[r²SCAN+U] NiV2O6 [C2/m] (remark: without scattering by spins): lattice thermal conductivity along the a axis at 300 K from the Boltzmann transport equation with r2SCAN+U = 4.94 W/(m·K), κ_lat,b (300 K, BTE, r²SCAN+U) = 6.65 W/(m·K), c-axis lattice thermal conductivity at 300 K from the Boltzmann transport equation with r2SCAN+U = 4.27 W/(m·K), largest eigenvalue of κ_lat (r2SCAN+U, phonon BTE, T = 300 K) = 6.65 W/(m·K), r2SCAN+U BTE mean phonon thermal conductivity at 300 K neglecting phonon-isotope scattering = 5.03 W/(m·K)
[DFT-r2SCAN] InZr4C3 [P63/mmc, #194]: ωp,mid/ωp,max (principal values) = 1, flat-surface absorptance averaged over the solar spectrum = 49 %, visible light transmission (VLT) at 10 nm film thickness = 26 %, −Re(ε)/Im(ε) at a wavelength of 633 nm = 0.00, R(633 nm) = 50 %, ΔR between polarizations at 633 nm = 1 points
[DFT-HSE06] chrysoberyl (Al2BeO4): calculated lowest direct bandgap = 8.38 eV [observed: band gap = 9.0 eV (chrysoberyl, single crystal)]
[r²SCAN+rVV10] AlZn2AgS4 [I-42m, #121]: theoretical density = 4.06 g/cm3, ΔE vs. competing phases = 12 meV/atom, atomization energy per atom = 3.75 eV atom⁻¹
[derived from displacements and Berry phases for the dielectric response (r²SCAN+U)] Ti2In3FeO10 [P21, #4]: mean polar phonon frequency = 193 cm-1
[a learned potential] Ni13Co3 [Im-3m, #229]: lowest two-atom swap energy from a machine-learned potential (MLIP-relaxed cells, no DFT relaxation) = -0.06 eV, E(lowest other ordering) − E(crystal) from an ML potential (ML-relaxed cells without DFT relaxation, smallest cells only unless clearly negative in another) = -6 meV/atom
[DFT-r2SCAN] Pb3La7O2 [Cmmm, #65]: calculated VBM–CBM gap = 0.0 eV
[DFT-PBEsol] InCu4Ca (100) surface [F-43m, #216]: surface energy σ = 1.3 J/m^2
[PBE0] BiTlF4 [P21/m, #11]: calculated VBM–CBM gap = 5.6 eV
[DFT-r2SCAN] Mo2O3 [R-3c]: Λ50 at 300 K (phonon BTE, r2SCAN) = 72.8 nm, 4-phonon to total scattering rate ratio for heat-carrying modes (phonon BTE, r2SCAN, 300 K) = 1.0 %
[DFT-r2SCAN] Ti4CoS8 [C2/m, #12] (remark: the magnetic order is undecided): net magnetic moment μ = 0.1 μB/atom
[DFT-r2SCAN] SnWO4 [Pna21]: net magnetic moment μ = 0.0 μB/atom
[PBEsol, with HSE06's band energies] BeZnTe2 [I-42d, #122], carriers: electrons: percentage of n-type resistivity due to acoustic-phonon scattering, rounded to the nearest 5% = 10 %, DOS effective mass m*d of electrons with HSE06 band energies = 0.71 m_e
[DD-r²SCANH with spin-orbit coupling] CuNbO3 [C2/m]: DD-r2SCANH minimum direct gap minus fundamental gap = 0.04 eV
[DFT-r2SCAN] Sr6ScAlB6O18 [R-3, #148]: theoretical density = 4.19 g/cm3, ΔE vs. competing phases = -17 meV/atom, atomization energy per atom = 6.48 eV atom⁻¹
[r²SCAN, from the Fermi surface] AlY4N3 [P63/mmc, #194]: mean plasma frequency = 3.46 eV